tetragonal iron palladium boride Fe2PdB2 (space group #127)
functional: rMS-RPBEl
average DOS within approximately ±0.4 eV of the Fermi level: 0.567 states/eV per atom
spin polarisation near the Fermi level: -28.61 %
largest atomic spin magnetic moment: 2.236 Bohr magnetons

cubic ScNi2In intermetallic (space group #225), Ta-on-Sc substitution (Ta(Sc)), 1 out of 8
functional: HISS
average DOS within approximately ±0.4 eV of the Fermi level: 0.427 states/eV per atom

anti-ThCr2Si2-type BiLa2O2, Al on the Bi site, sublattice concentration 1/5
functional: DFT-r2SCAN
average DOS within approximately ±0.4 eV of the Fermi level: 0.292 states/eV per atom

monoclinic CaY2Au2CuIn3 (space group #8)
functional: r²SCAN+SOC
average DOS within approximately ±0.4 eV of the Fermi level: 0.431 states/eV per atom

tetragonal HfRuGa5 intermetallic (space group #123), W-on-Hf substitution (W(Hf)), 1 out of 4
functional: DFT-HSE06
average DOS within approximately ±0.4 eV of the Fermi level: 0.301 states/eV per atom

A15 V3Al, Re-on-Al substitution (Re(Al)), 12.5% Re substitution
functional: DFT-r2SCAN
average DOS within approximately ±0.4 eV of the Fermi level: 1.272 states/eV per atom

triclinic YSc6Se7S (space group #1), close dopant pair
functional: DFT-HSE06
average DOS within approximately ±0.4 eV of the Fermi level: 0.339 states/eV per atom

Pt9CuSn2 (space group P4/mmm), neutral O interstitial, 24-atom cell
functional: DFT-HSE06
average DOS within approximately ±0.4 eV of the Fermi level: 0.486 states/eV per atom

Sc2TaC2 (space group C2/c)
functional: DFT-PBEsol
average DOS within approximately ±0.4 eV of the Fermi level: 0.438 states/eV per atom
G_VRH: 112.6 GPa
polycrystalline Young's modulus (Hill): 270.3 GPa
Poisson's ratio (Voigt–Reuss–Hill average): 0.201
longitudinal wave velocity of the polycrystalline aggregate: 6.600 km/s
aggregate shear-wave velocity V_S: 4.039 km/s

tetragonal La8GeSe7 (space group #139), neutral La vacancy (V(La)) (site 3 of 3), 32-atom supercell
functional: HISS
average DOS within approximately ±0.4 eV of the Fermi level: 0.365 states/eV per atom

trigonal Ti2CN (space group #156)
functional: DFT-PBEsol
average DOS within approximately ±0.4 eV of the Fermi level: 0.305 states/eV per atom

tetragonal tantalum silicide Ta3Si (space group #82)
functional: r²SCAN+SOC
average DOS within approximately ±0.4 eV of the Fermi level: 0.597 states/eV per atom

AgCuSn (space group F-43m), Pb substituting for Ag, 1 in 8
functional: optPBE-vdW
average DOS within approximately ±0.4 eV of the Fermi level: 0.361 states/eV per atom

Ti5Si3 (space group P63/mcm), Rh substituting for Ti (8-fold site), 1 in 20
functional: DFT-PBEsol
average DOS within approximately ±0.4 eV of the Fermi level: 0.738 states/eV per atom

tetragonal Fe2ZnAl intermetallic (space group #123), Ga-on-Al substitution (Ga(Al)), 1 out of 8
functional: DFT-r2SCAN
average DOS within approximately ±0.4 eV of the Fermi level: 0.547 states/eV per atom
spin polarisation near the Fermi level: -41.15 %
net spin magnetic moment per cell: 36.56 Bohr magnetons
largest atomic spin magnetic moment: 2.463 Bohr magnetons

Nb7WCo16 (space group P-43m)
functional: DFT-r2SCAN
average DOS within approximately ±0.4 eV of the Fermi level: 1.448 states/eV per atom

tetragonal barium bismuth selenide Ba4BiSe2 (space group #141), neutral Bi vacancy (V(Bi)), 28-atom supercell
functional: DFT-HSE06
remark: doubtful: the average over energy may be far from the value at the Fermi level itself, and can even change the other way
average DOS within approximately ±0.4 eV of the Fermi level: 0.693 states/eV per atom

tetragonal strontium palladium tin antimonide Sr2Pd4SnSb3 (space group #115), neutral Sb vacancy (V(Sb)) (4-fold site), 30-atom supercell
functional: DFT-PBEsol
average DOS within approximately ±0.4 eV of the Fermi level: 0.507 states/eV per atom

Fe4Ni3 (space group P-1)
functional: r²SCAN+rVV10
average DOS within approximately ±0.4 eV of the Fermi level: 0.680 states/eV per atom
spin polarisation near the Fermi level: -60.10 %
largest atomic spin magnetic moment: 2.952 Bohr magnetons

tetragonal MnFe5Co2 intermetallic (space group #139)
functional: BEEF-vdW
average DOS within approximately ±0.4 eV of the Fermi level: 0.872 states/eV per atom
spin polarisation near the Fermi level: 9.69 %
largest atomic spin magnetic moment: 2.544 Bohr magnetons

orthorhombic Pd3Ni3Sn2 intermetallic (space group #47), neutral Pd vacancy (V(Pd)) (next to 6 Ni, 2 Pd and 4 Sn), 32-atom supercell
functional: DFT-r2SCAN
average DOS within approximately ±0.4 eV of the Fermi level: 0.683 states/eV per atom

tetragonal YHf2Rh3 intermetallic (space group #123), neutral Y vacancy (V(Y)), 24-atom supercell
functional: HLE17
average DOS within approximately ±0.4 eV of the Fermi level: 0.709 states/eV per atom

tetragonal ZrRhAl5 intermetallic (space group #123), Zn-on-Al substitution (Zn(Al)) (12-fold site), 5% Zn substitution
functional: DFT-r2SCAN
average DOS within approximately ±0.4 eV of the Fermi level: 0.258 states/eV per atom

cubic strontium tantalum oxide Sr3Ta4O12 (space group #204), neutral Sr vacancy (V(Sr)), 38-atom supercell
functional: DFT-HSE06
average DOS within approximately ±0.4 eV of the Fermi level: 0.133 states/eV per atom